Calculated properties

C26H36N2O2 (P-1) was studied in r2SCAN+rVV10, where its N 2p electron count per atom (filled states) equals 3.4 and its barycentre of the filled part of the N 2p band referenced to the valence band edge Ev equals -4.37 eV.
Within r2SCAN+rVV10, monoclinic C₆H₁₅NO₈ (P2₁) is found to have a C 2p electron count per atom (filled states) of 2.4, a barycentre of the filled part of the C 2p band referenced to the valence band edge Ev of -5.24 eV, a H 1s electron count per atom (filled states) of 0.5, a barycentre of the filled part of the H 1s band referenced to the valence band edge Ev of -5.83 eV, an O 2p electron count per atom (filled states) of 4.8 and a barycentre of the filled part of the O 2p band referenced to the valence band edge Ev of -3.35 eV.
tetragonal ZrIr₂Zn (P4/mmm) was studied in r²SCAN, where its Zr 4d electron count per atom (filled states) equals 3.1, its EF-referenced center of mass of the occupied Zr 4d partial DOS equals -3.72 eV, its Ir 5d electron count per atom (filled states) equals 8.2, its EF-referenced center of mass of the occupied Ir 5d partial DOS equals -3.06 eV, its Zn 3d electron count per atom (filled states) equals 9.9 and its EF-referenced center of mass of the occupied Zn 3d partial DOS equals -7.48 eV.
Within r²SCAN, B82-Zr₂Al is found to have a Zr 4d electron count per atom (filled states) of 3.1, an EF-referenced center of mass of the occupied Zr 4d partial DOS of -1.39 eV, an Al 3p electron count per atom (filled states) of 2.4 and an EF-referenced center of mass of the occupied Al 3p partial DOS of -1.96 eV.
Within r²SCAN, cubic Ti₂CoCu (Fm-3m) is found to have a Ti 3d electron count per atom (filled states) of 3.0, an EF-referenced center of mass of the occupied Ti 3d partial DOS of -2.03 eV, a Co 3d electron count per atom (filled states) of 7.7, an EF-referenced center of mass of the occupied Co 3d partial DOS of -2.69 eV, a Cu 3d electron count per atom (filled states) of 9.6 and an EF-referenced center of mass of the occupied Cu 3d partial DOS of -3.68 eV.
triclinic C₁₃H₉CuN₃O₃S₂ (P-1) was studied in r2SCAN+rVV10, where its Cu 3d electron count per atom (filled states) equals 9.3, its barycentre of the filled part of the Cu 3d band referenced to the valence band edge Ev equals -2.58 eV, its C 2p electron count per atom (filled states) equals 2.7, its barycentre of the filled part of the C 2p band referenced to the valence band edge Ev equals -5.17 eV, its O 2p electron count per atom (filled states) equals 4.9 and its barycentre of the filled part of the O 2p band referenced to the valence band edge Ev equals -3.45 eV.
Within r²SCAN, orthorhombic Au₇In₂Bi (Cmmm) is found to have an Au 5d electron count per atom (filled states) of 9.7, an EF-referenced center of mass of the occupied Au 5d partial DOS of -4.55 eV, an In 5s electron count per atom (filled states) of 1.3, an EF-referenced center of mass of the occupied In 5s partial DOS of -5.79 eV, an In 5p electron count per atom (filled states) of 2.1 and an EF-referenced center of mass of the occupied In 5p partial DOS of -3.52 eV.
monoclinic Tl₂HfBr₄Cl₂ (C2/m) was studied in r2SCAN+rVV10, where its Tl 6s electron count per atom (filled states) equals 2.0, its barycentre of the filled part of the Tl 6s band referenced to the valence band edge Ev equals -3.09 eV, its Tl 6p electron count per atom (filled states) equals 0.7, its Hf 5d electron count per atom (filled states) equals 2.5, its Br 4p electron count per atom (filled states) equals 5.3 and its barycentre of the filled part of the Br 4p band referenced to the valence band edge Ev equals -1.39 eV.
MoNi2Pt6 (C2/m) was studied in r²SCAN, where its Mo 4d electron count per atom (filled states) equals 5.1, its EF-referenced center of mass of the occupied Mo 4d partial DOS equals -3.67 eV, its Ni 3d electron count per atom (filled states) equals 8.8, its EF-referenced center of mass of the occupied Ni 3d partial DOS equals -1.60 eV, its Pt 5d electron count per atom (filled states) equals 8.9 and its EF-referenced center of mass of the occupied Pt 5d partial DOS equals -3.89 eV.
Within r2SCAN+U, monoclinic Gd₂Cu(SeO₃)₄ (P2₁/c) is found to have a Se 4p electron count per atom (filled states) of 2.1, a barycentre of the filled part of the Se 4p band referenced to the valence band edge Ev of -4.83 eV, an O 2p electron count per atom (filled states) of 4.9 and a barycentre of the filled part of the O 2p band referenced to the valence band edge Ev of -2.77 eV.
tetragonal Sc₄NbGa₃ (I4/mcm) was studied in r²SCAN, where its Ga 4p electron count per atom (filled states) equals 2.7 and its EF-referenced center of mass of the occupied Ga 4p partial DOS equals -2.00 eV.
Within r²SCAN, tetragonal Mg₂Rh₂Si (P4/mbm) is found to have a Rh 4d electron count per atom (filled states) of 8.7, an EF-referenced center of mass of the occupied Rh 4d partial DOS of -3.13 eV, a Si 3p electron count per atom (filled states) of 3.0 and an EF-referenced center of mass of the occupied Si 3p partial DOS of -4.33 eV.
CaCuZn4 (Pmma) was studied in r²SCAN, where its Cu 3d electron count per atom (filled states) equals 9.8, its EF-referenced center of mass of the occupied Cu 3d partial DOS equals -3.54 eV, its Zn 3d electron count per atom (filled states) equals 10 and its EF-referenced center of mass of the occupied Zn 3d partial DOS equals -7.43 eV.
InGa2Al2 (P4/mbm) was studied in r²SCAN, where its In 5s electron count per atom (filled states) equals 1.2, its EF-referenced center of mass of the occupied In 5s partial DOS equals -4.50 eV, its In 5p electron count per atom (filled states) equals 1.6, its EF-referenced center of mass of the occupied In 5p partial DOS equals -3.86 eV, its Ga 4s electron count per atom (filled states) equals 1.2 and its EF-referenced center of mass of the occupied Ga 4s partial DOS equals -5.56 eV.
Within r2SCAN+rVV10, monoclinic Y₄Bi₂SbAs (P2/m) is found to have an Y 4d electron count per atom (filled states) of 1.9, a Bi 6s electron count per atom (filled states) of 1.6, an EF-referenced center of mass of the occupied Bi 6s partial DOS of -10.72 eV, a Bi 6p electron count per atom (filled states) of 3.9, an EF-referenced center of mass of the occupied Bi 6p partial DOS of -2.14 eV and a Sb 5s electron count per atom (filled states) of 1.5.
Within r2SCAN+rVV10, monoclinic Ba₆IrN (C2/m) is found to have a Ba 5p electron count per atom (filled states) of 6.0, an EF-referenced center of mass of the occupied Ba 5p partial DOS of -14.06 eV, an Ir 5d electron count per atom (filled states) of 8.9, an EF-referenced center of mass of the occupied Ir 5d partial DOS of -1.97 eV, a N 2p electron count per atom (filled states) of 4.7 and an EF-referenced center of mass of the occupied N 2p partial DOS of -1.89 eV.
orthorhombic Zr₁₂In₃Sb (Pmmm) was studied in r²SCAN, where its Sb 5s electron count per atom (filled states) equals 1.5, its EF-referenced center of mass of the occupied Sb 5s partial DOS equals -10.40 eV, its Sb 5p electron count per atom (filled states) equals 3.6 and its EF-referenced center of mass of the occupied Sb 5p partial DOS equals -3.89 eV.
Within r²SCAN, rhombohedral CdIn₂TiO₆ (R3) is found to have a Cd 4d electron count per atom (filled states) of 9.9, a barycentre of the filled part of the Cd 4d band referenced to the valence band edge Ev of -6.40 eV, an In 5s electron count per atom (filled states) of 0.5, a barycentre of the filled part of the In 5s band referenced to the valence band edge Ev of -4.83 eV, an In 5p electron count per atom (filled states) of 0.7 and a barycentre of the filled part of the In 5p band referenced to the valence band edge Ev of -3.26 eV.
Within r²SCAN, tetragonal Ba₂PdZn₄Ge₃ (P-4m2) is found to have a Ba 5p electron count per atom (filled states) of 6.0, an EF-referenced center of mass of the occupied Ba 5p partial DOS of -13.49 eV, a Pd 4d electron count per atom (filled states) of 9.6, an EF-referenced center of mass of the occupied Pd 4d partial DOS of -2.80 eV, a Zn 3d electron count per atom (filled states) of 10 and an EF-referenced center of mass of the occupied Zn 3d partial DOS of -7.45 eV.
monoclinic Cu₂PdF₈ (P2₁/c) was studied in r2SCAN+U, where its Cu 3d electron count per atom (filled states) equals 9.1, its barycentre of the filled part of the Cu 3d band referenced to the valence band edge Ev equals -2.75 eV, its Pd 4d electron count per atom (filled states) equals 7.5, its barycentre of the filled part of the Pd 4d band referenced to the valence band edge Ev equals -3.62 eV, its F 2p electron count per atom (filled states) equals 5.6 and its barycentre of the filled part of the F 2p band referenced to the valence band edge Ev equals -3.01 eV.
tetragonal Ba₃Lu₂O₆ (I4/mmm) was studied in r²SCAN, where its Ba 5p electron count per atom (filled states) equals 5.9, its barycentre of the filled part of the Ba 5p band referenced to the valence band edge Ev equals -11.12 eV, its Lu 5d electron count per atom (filled states) equals 1.5, its barycentre of the filled part of the Lu 5d band referenced to the valence band edge Ev equals -2.06 eV, its Lu 4f electron count per atom (filled states) equals 14 and its barycentre of the filled part of the Lu 4f band referenced to the valence band edge Ev equals -1.61 eV.
rhombohedral Cu₂Cr₃TiSe₈ (R-3m) was studied in r²SCAN, where its Cu 3d electron count per atom (filled states) equals 9.7, its EF-referenced center of mass of the occupied Cu 3d partial DOS equals -2.15 eV, its Cr 3d electron count per atom (filled states) equals 4.7, its EF-referenced center of mass of the occupied Cr 3d partial DOS equals -2.16 eV, its Ti 3d electron count per atom (filled states) equals 2.6 and its EF-referenced center of mass of the occupied Ti 3d partial DOS equals -2.79 eV.
monoclinic La₆PdCl₁₁ (C2/m) was studied in r2SCAN+rVV10, where its La 5d electron count per atom (filled states) equals 1.6, its barycentre of the filled part of the La 5d band referenced to the valence band edge Ev equals -3.92 eV, its La 4f electron count per atom (filled states) equals 0.2, its barycentre of the filled part of the La 4f band referenced to the valence band edge Ev equals -3.62 eV, its Pd 4d electron count per atom (filled states) equals 8.9 and its barycentre of the filled part of the Pd 4d band referenced to the valence band edge Ev equals -4.09 eV.
Within r²SCAN, orthorhombic MgRu₅Ga₆ (Immm) is found to have a Ru 4d electron count per atom (filled states) of 7.6, an EF-referenced center of mass of the occupied Ru 4d partial DOS of -2.21 eV, a Ga 4s electron count per atom (filled states) of 1.0, an EF-referenced center of mass of the occupied Ga 4s partial DOS of -7.62 eV, a Ga 4p electron count per atom (filled states) of 2.1 and an EF-referenced center of mass of the occupied Ga 4p partial DOS of -4.15 eV.
Within r²SCAN, orthorhombic Rb₂MoO₂F₄ (Cmc2₁) is found to have a Rb 4p electron count per atom (filled states) of 6.0, a barycentre of the filled part of the Rb 4p band referenced to the valence band edge Ev of -7.59 eV, a Mo 4d electron count per atom (filled states) of 3.2, a barycentre of the filled part of the Mo 4d band referenced to the valence band edge Ev of -3.74 eV, an O 2p electron count per atom (filled states) of 4.6 and a barycentre of the filled part of the O 2p band referenced to the valence band edge Ev of -1.53 eV.
orthorhombic SrAgAu₁₀ (Pmmm) was studied in r²SCAN, where its Ag 4d electron count per atom (filled states) equals 9.9, its EF-referenced center of mass of the occupied Ag 4d partial DOS equals -3.95 eV, its Au 5d electron count per atom (filled states) equals 9.8 and its EF-referenced center of mass of the occupied Au 5d partial DOS equals -4.42 eV.
Within r2SCAN+rVV10, rhombohedral Rb₄La₃CeS₈ (R-3m) is found to have a Ce 4f electron count per atom (filled states) of 1.2, a barycentre of the filled part of the Ce 4f band referenced to the valence band edge Ev of -0.26 eV, a S 3p electron count per atom (filled states) of 4.9 and a barycentre of the filled part of the S 3p band referenced to the valence band edge Ev of -2.90 eV.
monoclinic C₄H₁₁NO₂ (P2₁/c) was studied in r2SCAN+rVV10, where its N 2p electron count per atom (filled states) equals 4.1 and its barycentre of the filled part of the N 2p band referenced to the valence band edge Ev equals -4.26 eV.
Within r²SCAN, orthorhombic BaAg₁₀In₂ (Fmmm) is found to have an In 5p electron count per atom (filled states) of 2.7 and an EF-referenced center of mass of the occupied In 5p partial DOS of -3.29 eV.
Within r²SCAN, NbWNi14 (P4/mmm) is found to have a Nb 4d electron count per atom (filled states) of 4.4, an EF-referenced center of mass of the occupied Nb 4d partial DOS of -3.67 eV, a W 5d electron count per atom (filled states) of 5.0, an EF-referenced center of mass of the occupied W 5d partial DOS of -3.85 eV, a Ni 3d electron count per atom (filled states) of 8.8 and an EF-referenced center of mass of the occupied Ni 3d partial DOS of -2.18 eV.
tetragonal MgNi₃Al₂ (P4/mmm) was studied in r²SCAN, where its Ni 3d electron count per atom (filled states) equals 9.0, its EF-referenced center of mass of the occupied Ni 3d partial DOS equals -2.15 eV, its Al 3p electron count per atom (filled states) equals 2.5 and its EF-referenced center of mass of the occupied Al 3p partial DOS equals -4.35 eV.
Within r2SCAN+rVV10, triclinic C₁₆H₃₂N₄O₈S₂ (P-1) is found to have a N 2p electron count per atom (filled states) of 4.1, a barycentre of the filled part of the N 2p band referenced to the valence band edge Ev of -5.42 eV, a S 3p electron count per atom (filled states) of 1.5 and a barycentre of the filled part of the S 3p band referenced to the valence band edge Ev of -6.62 eV.